[LAK on r²SCAN geometries] amorphous InGaO_x (In/Ga = 1/5), O atom (neighbours Ga at 1.85 Å (which has 4 O), Ga at 1.96 Å (4 O), Ga at 1.97 Å (4 O); 1.74 Å from the defect) at an O vacancy with one H 3.0 Å away (charge 0; as H on metal; the missing O was bonded to 3 Ga; the metals nearest to the vacant site are Ga at 1.6 Å, Ga at 1.8 Å, Ga at 2.2 Å, Ga at 3.5 Å and Ga at 3.5 Å) (remark: not checked against measurements; a learned potential made the glass; this form is never the stable one in HSE06): isotropic ¹⁷O hyperfine coupling = -106 MHz, principal ¹⁷O hyperfine value (smallest in size) = -95.0 MHz, principal ¹⁷O hyperfine value (middle in size) = -95.0 MHz, principal ¹⁷O hyperfine value (largest in size) = -128 MHz
[RPBE//r²SCAN+rVV10] F-covered monoclinic ZrO2(-111), 18.0 F atoms/nm², reaction Zr* + F* + HI(g) → ZrI* + HF(g) at a top Zr atom (originally bonded to 6 F; already out on the surface, 6.4 Å from its lattice site), rebuilt surface geometry, in-plane cell area 1.33 nm² (remark: not checked against measurements; the surface has many rebuilt forms, and lower ones may exist; the surface is metastable, as it has a lower form): reaction energy of the ligand's uptake = 0.50 eV